DFT results

[LC-ωPBE-D3(BJ)/SMD//B3LYP-D4] aqueous cleavage of the Si-Sb bond of SiH2(OH)-SbH2 (a cluster model of antimony-doped silicon) by acid hydrolysis with H3O⁺, 3 extra explicit H2O, [etchant] = 1 M, associative pathway (remark: this method missed its lab check; probably too high, as the hydronium must stay beside the bond): Gibbs energy of the reactant complex relative to the separated reactants (25 °C) = 31.8 kJ/mol, Gibbs energy of the first transition state relative to the separated reactants (2 H transfers, 25 °C) = 99.3 kJ/mol, Gibbs energy of the first intermediate relative to the separated reactants (with the bond whole, 25 °C) = 73.0 kJ/mol, Gibbs energy of the second intermediate relative to the separated reactants (adduct, 25 °C) = 82.1 kJ/mol, Gibbs energy of the third transition state relative to the separated reactants (Si-Sb breaks and H transfer, 25 °C) = 90.4 kJ/mol, Gibbs energy of the product complex relative to the separated reactants (25 °C) = -31.6 kJ/mol
[DFT-r2SCAN] amorphous oxide of In and Ga in the atomic ratio 1:2, O atom (bonded to 1 In and 2 Ga; 2.61 Å from the defect) at interstitial H (charge +1; as a hydroxyl; nearest metals Ga at 2.3 Å, In at 2.6 Å, In at 2.6 Å, Ga at 2.7 Å and Ga at 2.7 Å) (remark: such values missed their lab check; a learned potential made the glass; the sign means little, as η is near 1): quadrupole coupling C_Q of ¹⁷O = -5.06 MHz, field-gradient asymmetry η = 0.97
[rev-vdW-DF2] hydroxylated (101) face of α-cristobalite SiO2 with 4.9 OH nm⁻² present as single silanols, band of the Hf-N stretch of N bonded to two C and Hf (mixed with the rock of CH3 bonded to N; symmetric N-C stretch of CH3 bonded to N; 2 modes per cell) at the reacting site after the step Zr-O-H* + Hf(NMe2)4 → Zr-O-Hf(NMe2)3* + HNMe2 (earlier: ZrCl4 binds at O-H and loses Cl as HCl, then H2O replaces the grafted group's Cl with OH, releasing HCl (three times)), 1.6 nm² supercell (remark: such values missed their lab check in r2SCAN+rVV10; the product may have lower forms): harmonic wavenumber (intensity-weighted mean) = 526 cm-1
[PBE0-D3(BJ)/SMD//B3LYP-D4] reaction of HF with WO2(OH)–OWO2OH (model compound for WO3) that cleaves the W–O linkage in aqueous solution, 2 addl. explicit H2O, 1 M etchant, alt. path (not lowest found), ligand association at the metal first (remark: this method missed its lab check; the vibrations don't confirm a saddle; the metal has fewer neighbors than in many solids, so may react far more easily than its film; the metal may hold too few waters; ωB97M-V's barriers on metals are below measured ones; forms with a further bridge, which can be much lower, were left out): Gibbs energy barrier at 25 °C (largest rise from the reactants or any minimum reached first) = 50.9 kJ/mol
[rev-vdW-DF2//r²SCAN+rVV10] (111) BaF2, reaction Ba* + F* + HCOOH(g) → Ba(HCOO)* + HF(g) at a top Ba atom (originally bonded to 7 F), surface unit cell of 1.48 nm² (remark: not checked against measurements): reaction energy of the ligand's uptake = 0.26 eV
[r²SCAN+rVV10] GaN (10-10) surface, bare before adsorption, with 4.1 × 10¹⁴ Cl atoms/cm² adsorbed, reaction Cl(g) → Cl(surface), surface unit cell of 0.99 nm² (remark: not checked against measurements): mean reaction energy (from zero up to this coverage) = -2.92 eV
[DFT-r2SCAN] Ga on W's site in amorphous WSi2, mean over sites (remark: not checked against measurements; a learned potential made the glass; sites were chosen for an easy hop of the host's atom): barrier to hop into a neighbouring W vacancy = 0.67 eV
[ωB97M-V//ωB97X-D3(BJ)] ligand redistribution RhF6(g) + Ga(CH3)3(g) → Rh(CH3)F5(g) + Ga(CH3)2F(g) (remark: not checked against measurements; one step's saddle wasn't found in DFT): transition-state enthalpy at 298 K (relative to the separated reactants, quartet path, step 1 of 2) = -336.2 kJ/mol
[PW6B95-D3(BJ)//ωB97X-D3(BJ)] gas-phase abstraction Ru(cod)(CO)3 + Cl → Ru(cyclo[CH2CH2CHCHCH2CHCHCH])(CO)3 + HCl, cod: 1,5-cyclooctadiene (remark: the same calculation in ωB97M-V missed its lab check on transition metals' reaction enthalpies): reaction enthalpy at 298 K = -86.0 kJ/mol
[DFT-r2SCAN] amorphous In-Ga-Zn oxide (In:Ga:Zn = 1:2:1), O atom (bonded to 1 In, 1 Ga and 1 Zn; 2.73 Å from the defect) at interstitial H (charge -1; as H on metal; nearest metals Zn at 1.7 Å, Ga at 1.9 Å, Zn at 2.4 Å, Ga at 2.5 Å and In at 3.4 Å) (remark: not checked against measurements; a learned potential made the glass; usually not the lowest form at this charge; without the cell's charged background, about 0.2 eV higher per unit of positive charge; with the core hole its sign may differ): initial-state O 1s binding-energy shift (relative to its element's mean in the defect-free film) = -0.24 eV, initial-state O 1s binding-energy shift (relative to the same atom without the defect) = -0.08 eV
[rev-vdW-DF2 on r²SCAN+rVV10 geometries] Sc2O3 in non-crystalline form, one triplet O2 molecule, most stable location in one simulation box, center-to-nearest-atom distance in undisturbed glass: 1.09 Å, shortest contact: O···Sc 2.15 Å (remark: not checked against measurements; a learned potential made the glass; bonds of the glass change; the search can miss sites where the gas takes an electron or reacts; the gas is partly an ion, which semilocal DFT favours; some of the gas's spin passes to the glass): solution energy (from the free gas, negative if bound) = 1.76 eV
[LAK ΔSCF on r²SCAN geometries] amorphous oxide with a metal composition of In:Ga:Zn = 5:1:6, O atom (of a hydroxyl; neighbours Zn at 2.02 Å (which has 4 O), Zn at 2.04 Å (5 O), In at 2.42 Å (5 O); H at 0.981 Å; 0.98 Å from the defect) at interstitial H (charge -1; as a hydroxyl; nearest metals Zn at 2.3 Å, Zn at 2.6 Å, In at 2.7 Å, In at 2.9 Å and In at 2.9 Å) (remark: a learned potential made the glass; it may ionize in a larger cell; metals trap two of the electrons, and in HSE06 such forms are almost never as stable as charge +1; includes a lasting rearrangement of the glass; without the cell's charged background, about 0.2 eV higher per unit of positive charge): core-level O 1s binding-energy shift (relative to its element's mean in the defect-free film) = 1.16 eV
[PBEsol on r²SCAN geometries] ZrSi2 (space group Cmcm), Nb solute, chemical-potential range limited by precipitation of the pure elements or by vacancies forming spontaneously, without other compounds as competing phases (remark: the same calculation in r2SCAN missed its lab check): equilibrium activation energy of diffusion by Zr vacancies, from its most stable site (Zr-rich) = 9.42 eV, equilibrium activation energy of diffusion by Zr vacancies, from its most stable site (Si-rich) = 6.69 eV
[rev-vdW-DF2] cleavage of CH3OH* into CH2OH* and H* on the (10-15) face of ruthenium predosed with 2.4 Me-amd per square nanometre, 1.69 nm² cell, Me-amd: N,N'-dimethylacetamidinate: C-H distance in the transition state (breaking bond) = 1.48 Å, magnitude of the transition state's imaginary frequency (rigid slab) = 940 cm-1, net Bader charge on the adsorbate in the transition state = -0.18 e, zero-point correction to the forward barrier = -0.17 eV
[RPBE at r²SCAN's lattice] rhombohedral LaAlO3, hydrogen interstitial defect next to a hydrogen interstitial defect, charge 0, Ci symmetry, local vibrational mode: the 2nd highest of 5, a hindered rotation of H2, far from harmonic: harmonic wavenumber = 1758 cm-1
[DFT-HSE06] α-quartz GeO2 (space group P3_121), nitrogen-for-oxygen substitution next to an yttrium-for-germanium substitution, ground-state configuration in each charge state (remark: the pair may not be bound; not checked against measurements): slope of the formation energy with tensile biaxial strain in the (001) plane (charge -2, Fermi level at the valence band top) = -5 meV/%, slope of the formation energy with tensile strain under uniaxial stress along [100] (charge -2, Fermi level at the valence band top, minimum over orientations) = -23 meV/%, slope of the formation energy with tensile strain under uniaxial stress along [100] (charge -2, Fermi level at the valence band top, maximum over orientations) = 38 meV/%
[RPBE] Mn at the coincidence boundary between Ru (0001) and WC-prototype TaN (0001) terminated by N, 1 solute per 1.01 nm², 16:13 surface unit cell match, twist angle 13.9°, TaN strain 2.2% and 2.2% (remark: not checked against measurements; an idealized interface, with no sites tried inside the TaN): segregation energy from a substitutional site in bulk Ru (negative if bound) (most stable site) = -0.78 eV
[DFT-r2SCAN] CdS (space group F-43m), cleavage along the (111) plane, split across an interplanar gap of 2.54 Å, exposing cadmium on one face and sulfur on the opposite face: rigid separation energy (at a rigid opening of 0.15 Å) = 0.058 J/m², rigid separation energy (at a rigid opening of 0.3 Å) = 0.192 J/m², rigid separation energy (at a rigid opening of 0.45 Å) = 0.364 J/m², rigid separation energy (at a rigid opening of 0.6 Å) = 0.551 J/m², rigid separation energy (at a rigid opening of 0.8 Å) = 0.801 J/m², rigid separation energy (at a rigid opening of 1.05 Å) = 1.092 J/m²
[DD-PBE0] Cl_O in amorphous In-Ga-Zn-O (In:Ga:Zn = 2:2:1), fourfold O site in the pristine host, with Ga at 1.93 Å, In at 2.09 and 2.15 Å, and Zn at 2.15 Å (remark: a learned potential made the glass; not checked against measurements; one site in one model; one of its charges may have a lower form; includes a lasting rearrangement of the glass): transition level below conduction band (+1/-1) = -0.11 eV
[r²SCAN+rVV10] La2Si2O7 in non-crystalline form, reaction La-O + NH3 → La-NH2 + H-O of one molecule with one La-O bond, attack at La 6-fold coordinated by O, leaving O 3-fold coordinated by La at 127° and 138° to the reacting bond, one 2.16 Å bond chosen for low TS and product energies (remark: this method missed its lab check on reaction energies; a learned potential made the glass; other bonds change too; the search is unsure in glasses with a metal; the attacked bond doesn't fully break): reaction energy (from the free gas and the empty glass, negative if favourable) = -0.38 eV
[HSE06-D3(BJ)//r²SCAN+rVV10 with a ωB97M-V cluster correction] (0001)-oriented β-Si3N4 covered by NH2 and NH species at respective areal densities of 6.0 and 6.0 per nm², etch step (*N)ZrF3 + HF(g) → *NH + ZrF4(g) (HF breaking the last Zr-N back bond; once the site has reacted with 2 HF; Zr in place of the reacting Si atom; the site also has a dative bond to *NH2), 1.50 nm² supercell (remark: not checked against measurements): adsorption energy before reaction (negative if bound) = -0.84 eV
[DFT (LDA)] HfO2 + 6.25 at.% Sc (cation basis), orthorhombic Pbca, antipolar, with 1.56% of O sites empty to balance the dopant charge, -2% biaxial strain relative to the polar phase's (111) plane, lowest-energy orientation for this phase, one Hf30Sc2O63 SQS cell (remark: not checked against measurements): energy relative to the polar Pca21 film = -23.4 meV per formula unit
[DFT-r2SCAN] amorphous oxide with a metal composition of In:Ga:Zn = 5:1:3, Zn atom (bonded to 4 O; to 5 O without the defect; 2.23 Å from the defect) at an O vacancy holding two H (charge +2; as one H on metal and a hydroxyl; the missing O was bonded to 2 In, 1 Ga and 1 Zn; nearest metals In at 2.2 Å, Zn at 2.2 Å, In at 2.3 Å, Ga at 2.3 Å and In at 3.4 Å) (remark: not checked against measurements; a learned potential made the glass; without the cell's charged background, about 0.2 eV higher per unit of positive charge; with the core hole its sign may differ): initial-state Zn 1s binding-energy shift (relative to its element's mean in the defect-free film) = 0.67 eV, initial-state Zn 1s binding-energy shift (relative to the same atom without the defect) = 0.66 eV
[r²SCAN-D4//ωB97X-D3(BJ)] the reactant complex of the gas-phase protolysis Sn(CH3O)(CH3)3 + CH3OH → Sn(CH3O)2(CH3)2 + CH4, singlet (remark: not checked against measurements): enthalpy at 298 K relative to the separated reactants = -34.7 kJ/mol
[PBE0-D4//rev-vdW-DF2] Yb2(C5H5)4(NH2)2 sublimation to YbC10H12N vapor (per 1/2 mol of Yb2(C5H5)4(NH2)2), molecular crystal, space group I222 (remark: the same calculation in rev-vdW-DF2 missed its lab check on differences between like compounds): static sublimation energy (no vibrations) = 202.1 kJ/mol, sublimation enthalpy at 298 K = 193.8 kJ/mol
[LC-ωPBE-D3(BJ)/SMD//B3LYP-D4] Si-N bond breaking by aqueous N(CH3)4⁺/OH⁻ etchant in the Si nitride model cluster Si(NH2)2(OH)-NH2, associative mechanism, 3 additional explicit waters, preformed etchant complex at 1 mol/L (remark: this method missed its lab check): Gibbs energy of the reactant complex relative to the separated reactants (25 °C) = 3.4 kJ/mol, Gibbs energy of the first transition state relative to the separated reactants (Si-O forms and H transfer, 25 °C) = 69.3 kJ/mol, Gibbs energy of the first intermediate relative to the separated reactants (adduct, 25 °C) = 29.5 kJ/mol, Gibbs energy of the second transition state relative to the separated reactants (H transfer, 25 °C) = 36.4 kJ/mol, Gibbs energy of the second intermediate relative to the separated reactants (adduct, 25 °C) = 6.9 kJ/mol, Gibbs energy of the third transition state relative to the separated reactants (Si-N breaks and H transfer, 25 °C) = 8.3 kJ/mol
[TASK] HfO2/GaAs(110) with Ga_As near the interface, at 1.1 Å into GaAs off interface 1, the GaAs (110) upper face bordering HfO2, with bonds to 3 Ga and 1 Hf (remark: one site in one model; one charge is only metastable; the same calculation in HSE06 missed its lab check): transition level above valence band of GaAs (+2/+1) = -0.52 eV, transition level above valence band of GaAs (+1/0) = -0.39 eV
[r²SCAN on HSE06 geometries] 3C-SiC, boron-for-carbon substitution next to a boron-for-carbon substitution, 3C polytype, charge -1, spin 1/2, about C2v symmetry, nucleus: Si with 3 C at 1.89 to 1.90 Å and 1 B at 1.92 Å, 1.92 Å from the atom with the most spin, mean of 4 alike: net spin on the atom (in its Voronoi cell) = 0.000 electrons
[DFT-HSE06] Si on C's site near the interface of nitrided SiO2 on the polar faces of 4H-SiC, 3.1 Å into the 4H-SiC from interface 2, the C face, (000-1), of 4H-SiC against nitrided SiO2, at a site bonded to 4 Si (remark: one site in one model; a metastable level; includes a wider rearrangement of the stack; not converged with the cell's size; a broken-symmetry spin state; this method missed its lab check): transition level above valence band of 4H-SiC (+3/+2) = 0.35 eV, transition level below conduction band of 4H-SiC (+3/+2) = 2.78 eV, transition level above valence band of amorphous SiO2 (+3/+2) = 2.66 eV, transition level below conduction band of amorphous SiO2 (+3/+2) = 4.81 eV
[ωB97M-V/SMD//B3LYP-D4] F⁻-induced Mo–O bond scission in the MoO3 model cluster MoO2(OH)-OMoO2OH in water, 6 additional explicit water molecules, 1 M etchant, pathway in which the metal first binds the incoming group (remark: this method missed its lab check; no saddle was found, so a constrained structure stands in for it; includes the metal's uptake of water; the metal may hold too few waters; forms with a further bridge, which can be much lower, were left out): Gibbs energy of the second transition state relative to the separated reactants (Mo-O breaks, 25 °C) = -20.7 kJ/mol
[DFT-HSE06] Pb2ZrTiO6 (space group R3m), cadmium-for-lead substitution, 3a site, CN = 9 (O), d_avg = 2.77 Å (remark: this charge state isn't settled): distance from the Cd atom to its nearest neighbour, O (charge 0) = 2.30 Å, displacement of the Cd atom from the lattice site (charge 0) = 0.37 Å, distance from the Cd atom to its nearest neighbour, O (charge -1) = 2.47 Å, displacement of the Cd atom from the lattice site (charge -1) = 0.08 Å, distance from the Cd atom to its nearest neighbour, O (charge -2) = 2.86 Å, displacement of the Cd atom from the lattice site (charge -2) = 0.28 Å
[TASK] near-interface N vacancy in Al2SiO5/GaN(0001), 6.2 Å deep in GaN from interface 2, the N-polar (000-1) face of GaN in contact with Al2SiO5, 4-fold Ga coordinated (remark: one site in one model; shallow levels aren't counted): stable charge with the Fermi level at the VBM of GaN = 1 e, stable charge with the Fermi level at the CBM of GaN = -1 e